Calculated properties

formula & space group & case & functional & remark & result \\
\hline
ordered Hf0.5Zr0.5O2 & Pc & hydrogen-aluminum pair (H_i–Al_Zr), polar orthorhombic phase, Hf and Zr in alternate (001) planes, charge 0, C1 symmetry, local vibrational mode: the highest of 2 found about its light atoms, mainly a stretch of O-H & r²SCAN & further local modes may be missing; rough, as the stretch pulls hard on its neighbours & harm. freq. 3469 cm⁻¹; harmonic LVM frequency ω after D-for-H substitution at the defect 2522 cm⁻¹; harmonic vibrational frequency with ¹⁸O substituted for ¹⁶O at an O site 0.98 Å from the defect H atom 3459 cm⁻¹ \\
(Ga, Cl) co-doped anatase TiO2 (1 Ga_Ti + 1 Cl_O in 8 f.u.) & - & lowest arrangement found, stress-free, space group P1, the ideal anatase cell's axes a ≤ b, single domain at 0 K and fixed strain & GGA-PBEsol & the same calculation in r2SCAN+rVV10 missed its lab check & mean static relative permittivity 22.5; a-axis static dielectric constant 28.4; b-axis static k value 17.9; static εr along c 21.0 \\
hydroxylated (-111) surface of monoclinic HfO2 with 2.3 terminal and 2.3 bridging OH groups per nm² & - & Cl atom (bonded to Ti; one of 2 alike) of intact adsorbed TiCl4, coverage 0.76 per nm² & r2SCAN+rVV10 & a bond of the surface opens & d_Cl-Ti 2.26 Å; height z (z = 0 at the top heavy atom of the adsorbate-free surface) 1.2 Å \\
a-SiN:H with 20 at.% H (Si44N62H26 model) & - & reaction Si-H + CH3OH → Si-OCH3 + H2 of one molecule with one Si-H bond, at one 1.49 Å bond picked for a low product, with the attacked Si bonded to 1 H and 3 N, and the leaving H to 1 Si & transition-state theory on r2SCAN+rVV10 & not checked against measurements; the glass is a bond-switching model; no tunnelling or back reaction & log10 prefactor (s⁻¹, incl. ZPE term, 900 °C) 12.1 \\
gaseous CdS⁺ & - & doublet, cation of: cadmium monosulfide & ωB97X-D3(BJ) & - & cadmium–sulfur distance 2.316 Å \\
one Ga atom on free-standing pristine monolayer 1H-NbS2 & - & - & r2SCAN+rVV10 on rev-vdW-DF2 geometries & not checked against measurements; noisy, as this method makes the sheet falsely magnetic & penetration barrier through the sheet from the landing site 4.32 eV \\
clean TiN(100) surface & - & C atom (bonded to H, C and N, and to Ti of the surface; one of 2 alike) of intact adsorbed pyridine, coverage 0.86 per nm² & RPBE ΔSCF on r2SCAN+rVV10 geometries & its lab check passed, but had no case like this & carbon 1s electron binding energy below the Fermi level after calibration against a single experimental peak 284.96 eV \\
ligand redistribution SiHCl3(g) + AlH3(g) → SiH2Cl2(g) + AlH2Cl(g) & - & - & transition-state theory with Eckart tunneling on PBE0-D3(BJ)//ωB97X-D3(BJ) & not checked against measurements; overstated, as the saddle lies below the reactants & log10 k at 100 °C (high-pressure limit, k in cm³ molecule⁻¹ s⁻¹) -13.1; log10 k at 200 °C (high-pressure limit, k in cm³ molecule⁻¹ s⁻¹) -13.1; log10 k at 300 °C (high-pressure limit, k in cm³ molecule⁻¹ s⁻¹) -13.2; log10 k at 400 °C (high-pressure limit, k in cm³ molecule⁻¹ s⁻¹) -13.2 \\
gas-phase reaction Al(C2H5)2Cl → Al(C2H5)Cl + C2H5 & - & - & PBE0-D3(BJ) & not checked against measurements & enthalpy of reaction at 298 K 303.5 kJ/mol; ΔrS(298 K, 1 bar) 194 J/(mol K) \\
gaseous Sn(iPr)(NMe2)3 & - & name: tris(dimethylamido)(isopropyl)tin & ωB97M-V without VV10//ωB97X-D3(BJ) & - & net dipole moment 1.17 D \\
Ti at the Σ3 (112)[1-10] symmetric tilt grain boundary in fcc Al & - & substituting for Al, 2.56 solute atoms per nm² & LAK + Landauer transport & the same calculation in r2SCAN missed its lab check on pure metals' clean boundaries; the solute changed the boundary's structure; may not be converged & change in specific resistance relative to the clean grain boundary 0.291 fΩ m²; resistance–area product (RA) 0.642 fΩ m²; 1 − T̄ (T̄ = mean electron transmission probability) 47.1 %; Landauer conductance per unit area 0.7336 ×10¹⁵ S/m² \\
a-In-Zn-O (cation ratio In:Zn = 1:2) & - & O atom (bonded to 3 In and 1 Zn at 2.05 to 2.20 Å), defect-free, quenched sample 2 & r2SCAN with semicore states & such values missed their lab check; a learned potential made the glass & C_Q(¹⁷O) 2.22 MHz \\
Au self-diffusion in bulk fcc Au & - & - & r²SCAN & this method missed its lab check & Au vacancy formation energy 0.43 eV; SIA formation energy of Au 3.18 eV \\
α-cristobalite SiO2(101) surface with 4.9 single silanol groups per nm² & - & surface O atom (bonded to Si, and to Hf of the adsorbate; 0.3 Å below the adsorbate-free surface's top heavy atom) beside the adsorbed product of the step O-Hf(NEtMe)3* + H2O → O-Hf(NEtMe)2(OH)* + HNEtMe (earlier: Hf(NEtMe)4 binds at O-H and loses NEtMe as HNEtMe), coverage 0.61 per nm² & PBEsol ΔSCF on r2SCAN+rVV10 geometries & its lab check passed, but had no case like this; the product may have lower forms & EB(O 1s) (adsorbate-free surface E_vac = 0, calibrated to one experimental line) 536.43 eV; EB(O 1s) − EB(substrate O 1s) -1.51 eV \\
zinc-blende InP & F-43m & Ti on In's site & r2SCAN+rVV10 with HSE06 band edges & this method missed its lab check & maximum stable charge state 1 e; lower limit of the stable charge states 0.00 e \\
wurtzite-type Al0.67Sc0.33N(0001) capacitor with N-terminated VN(111) electrodes at zero bias & - & 8 cation planes thick, ordered alloy with zigzag chains of the rarer cation, rock-salt VN strained to fit the film, abrupt single-domain model, planes counted from the interface that the polarization points away from & r2SCAN+rVV10 & not checked against measurements; an electrode reconstructed & electronic density of states D(EF) in cation layer 1 0.0062 per eV per cation; electronic density of states D(EF) in cation layer 2 0.00099 per eV per cation; electronic density of states D(EF) in cation layer 3 0.00010 per eV per cation; electronic density of states D(EF) in cation layer 4 2.8e-05 per eV per cation; electronic density of states D(EF) in cation layer 5 7.4e-05 per eV per cation; electronic density of states D(EF) in cation layer 6 0.00019 per eV per cation \\
H-precovered Si0.25Ge0.75(001)-(2×1), reaction site excepted & - & reaction Si2H6(g) → SiH3* + SiH3* (dissociative adsorption) at the two atoms of one dimer (bare Si and bare Si), 2.51 nm² cell & HSE06-D3(BJ)//r2SCAN+rVV10 & r2SCAN+rVV10 missed its lab check on barriers; one random arrangement of the alloy & ΔE‡ (from the adsorbed state) 0.58 eV; transition-state energy relative to the separated reactants -0.05 eV; reverse reaction barrier 2.78 eV; energetic span of the reaction path (largest rise from any state to a later one) 0.58 eV \\
iridium monosilicide & Pnma & N_i diffusion & PBEsol on rescaled r2SCAN geometries & not checked against measurements; reaching this path from the most stable site may cost more & [010] migration barrier ΔE_mig without zero-point vibrational energy (ZPVE) 1.12 eV; Em along [010] (incl. r2SCAN ZPE) 1.08 eV \\
monoclinic P21/c ZrO2 with 6.25% cation-site Sc doping and 1.56% of O sites vacant for charge compensation & - & clamped to the polar phase's (111) plane at +2% biaxial strain, in its own lowest orientation, one quasi-random Zr30Sc2O63 cell & r2SCAN+rVV10 & - & mean Born effective charge on Sc atoms 3.92 e; mean Born effective charge on Zr atoms 5.29 e; mean Born effective charge on O atoms -2.64 e \\
tetragonal KNbO3(001) thin film (space group P4mm) with aluminum (001) top and bottom electrodes shorted together & - & 16 cation planes thick, ending in NbO2 below and KO above, fcc Al strained to fit the film, abrupt single-domain model & PBEsol on r2SCAN+rVV10 geometries & not checked against measurements; an electrode reconstructed & net energy change on reversing the polarization from down to up 0.01 J/m² \\
H-terminated Si0.5Ge0.5(001)-(2×1), pseudomorphically strained to Si (−2.0%) & - & reaction H* + H* → H2(g) (recombinative desorption) at neighbouring atoms of two dimers in one row (Si-H and Ge-H), 2.36 nm² cell & rev-vdW-DF2//r2SCAN+rVV10 & r2SCAN+rVV10 missed its lab check on barriers; one random arrangement of the alloy & forward activation energy 1.67 eV; backward barrier from the adsorbed products -0.18 eV; overall reaction barrier, maximum energy rise from any state to a subsequent state, including product desorption 1.93 eV \\
HfO2 on InGa3Zn2O8 (both amorphous) & - & O atom (bonded to 2 Ga at 1.87 to 1.89 Å, 1 Zn at 2.13 Å and 1 In at 2.48 Å; 2.8 Å from the defect's centre; 5.0 Å into the amorphous InGa3Zn2O8 from the interface) at an O vacancy (charge +2; 2.5 Å into the amorphous InGa3Zn2O8 from the interface) in a stack & r2SCAN ΔSCF on HSE06 geometries & atoms' shifts narrowly missed their lab check; one small model of the interface; includes a wider rearrangement of the stack & ΔEB(O 1s) relative to the same atom in the defect-free system 0.91 eV \\
a-TiO2 with a surface OH coverage of 4.1 per nm² & - & tetrakis(tert-butoxo)hafnium adsorbed, 1.46 nm² cell, gas at 10 Pa & transition-state theory on rev-vdW-DF2//r2SCAN+rVV10 & not checked against measurements; crowded by its periodic images; one patch of a glass that a learned potential made & log10(equilibrium coverage) of the molecularly adsorbed species at 250 °C, as a fraction of sites and with reactions neglected -0.2 \\
PdAl2 & Fm-3m & (111) top surface, current in that plane and perpendicular to [10-1], single crystal with fully diffuse surfaces & r2SCAN + a Boltzmann size-effect model & not checked against measurements; its bulk resistivity comes from a calculation that missed its lab check & film resistivity ρ at t = 5 nm, T = 295 K 15.0 μΩ·cm; film resistivity ρ at t = 10 nm, T = 295 K 10.5 μΩ·cm; film resistivity ρ at t = 20 nm, T = 295 K 8.23 μΩ·cm \\